Simulation summary

r2SCAN+rVV10 run on Ruddlesden-Popper Sr4Ti3O10 with 2 Pb for Sr in 2 formula units, lowest arrangement found, stress-free, space group P-1 (remark: not checked against measurements) finished: O contribution to the valence band maximum = 0.68, Pb contribution to the valence band maximum = 0.28, Ti-projected weight of the conduction band edge = 0.95
LAK on r2SCAN geometries run on amorphous GaZnO_x (Ga/Zn = 2/1), O atom (bonded to 2 Ga and 1 Zn; 3.35 Å from the defect) at an O vacancy (charge 0; the missing O was bonded to 2 Ga and 1 Zn; nearest metals Ga at 1.5 Å, Ga at 1.6 Å, Zn at 2.4 Å, Zn at 3.1 Å and Ga at 3.2 Å) (remark: such values missed their lab check; a learned potential made the glass; the sign means little, as η is near 1) finished: C_Q(¹⁷O) = 5.05 MHz
rev-vdW-DF2 run on HfO2(001) (monoclinic, hydroxylated, 7.6 bridging OH/nm²), band of the bend of OH bonded to two Hf (mixed with the bend of OH bonded to three Hf; the 4th highest in wavenumber of 4 such; one mode per cell) at the reacting site after the step O-H* + HfCl4 → O-HfCl3* + HCl, 1.1 nm² supercell (remark: not checked against measurements; the product may have lower forms; less sure, as it couples to atoms that were held) finished: surface-normal component of the infrared intensity per cell = 19 km/mol
HSE06 on r2SCAN geometries run on GaN (P63mc), Y on Ga's site at the threading mixed (a+c) dislocation, Burgers vector 1/3⟨11-23⟩, line along [0001], glide plane (1-100), lowest core structure found, one defect per 10.4 Å of line (remark: not checked against measurements) finished: lowest-formation-energy charge state in the dislocation core, E_F at midgap = 0.00 e, equilibrium charge state q in the bulk for E_F = E_VBM + E_g/2 = 0.00 e
harmonic transition-state theory on RPBE//rev-vdW-DF2 run on reaction SiH3CH3* → CH3* + SiH3* on Si-terminated CoSi2(111) precovered with 3.6 CO per nm², 1.12 nm² surface supercell finished: log10 of the reverse rate coefficient in s⁻¹ per surface site at 300 °C, for unit coverages of the reacting species = -6.5, decadic logarithm of the reactive sticking coefficient at 300 °C in the absence of blocking by the layer = -24.1
transition-state theory on RPBE//r2SCAN+rVV10 run on Si(100)-(2×1), with one OH and one H on each dimer, and every OH on the same side of the row, reaction O-H* + O-InMe2* → (O)2InMe* + CH4 (later ligand exchange; following O-H* + InMe3 → O-InMe2* + CH4; the grafted In is bonded to one O and one OH of the surface), 1.18 nm² cell (remark: r2SCAN+rVV10 missed its lab check on barriers) finished: log₁₀ k at 100 °C (barrier crossing, k in s⁻¹) = -1.4, log₁₀ k at 200 °C (barrier crossing, k in s⁻¹) = 1.5, log₁₀ k at 300 °C (barrier crossing, k in s⁻¹) = 3.5, log₁₀ k at 400 °C (barrier crossing, k in s⁻¹) = 4.8
r2SCAN-D4//ωB97X-D3(BJ) run on gas-phase ligand-exchange reaction HfH3(CH3O) + SiH4 → HfH4 + SiH3OCH3 (remark: not checked against measurements; the saddle lies below the separated products) finished: enthalpy barrier at 298 K with respect to the free reactants on the singlet potential energy surface = 66.6 kJ mol⁻¹
r²SCAN run on HfO4Zr (#7), silicon-nitrogen pair (Si_Hf–N_O), polar orthorhombic phase, Hf and Zr in alternate (001) planes, charge +2, at a 4-fold site of O, C1 symmetry, atom: the defect's Si, with 3 O and 1 N as neighbours finished: ω_E (stiffest axis, all other atoms clamped) = 665 cm-1, single-atom vibrational frequency along the axis of intermediate stiffness with all other atoms frozen = 584 cm-1, lowest principal Einstein frequency of the atom with the rest of the lattice held fixed = 524 cm-1
PBEsol on r2SCAN+rVV10 geometries run on a free-standing (110) film of 6 cation layers cut from rutile (P42/mnm) TiO2, 2×1 cell, bare, doped with 1 La for Ti and 1 F for O per 38 Å² cell, dopants in the second cation layer (remark: the same calculation in r2SCAN+rVV10 missed its lab check) finished: La segregation energy with respect to the middle of the slab (negative values favour segregation) = -0.488 eV per La
RPBE//r2SCAN+rVV10 run on (0001)-oriented β-Si3N4 covered by NH2 and NH species at respective areal densities of 6.0 and 6.0 per nm², etch step (*N)2(*NH)SiCl + HF(g) + H2O(g) → (*N)2SiClF···*NH2 + H2O(g) (HF adding across the Si-N back bond (to *NH), with H2O as the proton's relay), 1.50 nm² supercell (remark: not checked against measurements; other bonds change too) finished: overall reaction energy (isolated reactants to isolated products) = -0.59 eV
HSE06 on r2SCAN geometries run on amorphous Ga-Zn oxide (Ga:Zn = 1:1), Ga atom (with a share of the trapped electrons; neighbours O at 1.82, 1.87 and 1.99 Å; nearest metal Zn at 2.62 Å; 1.5 Å from the defect) at an O vacancy with one H 2.2 Å away (charge -1; as H on metal; the missing O was bonded to 1 Ga and 3 Zn; the metals nearest to the vacant site are Ga at 1.5 Å, Zn at 1.7 Å, Zn at 1.8 Å, Zn at 2.0 Å and Ga at 3.3 Å) (remark: such values missed their lab check; a learned potential made the glass; metals trap two of the electrons) finished: ⁷¹Ga C_Q = 27.1 MHz, η (EFG) = 0.32
harmonic transition-state theory on RPBE//rev-vdW-DF2 run on reaction Al(CH3)2(Cp)* → Al(CH3)2* + (Cp)* on Al/Cu-terminated η2-CuAl(001) (axes b < c < a) finished: log10 of the forward rate constant in s⁻¹ at 200 °C = 9.2, log10 of the forward rate constant in s⁻¹ at 300 °C = 9.6, log10 of the forward rate constant in s⁻¹ at 400 °C = 9.9, log10 of the reverse rate coefficient in s⁻¹ per surface site at 300 °C, for unit coverages of the reacting species = 7.2, log10 of the reactive sticking coefficient at 300 °C = -7.2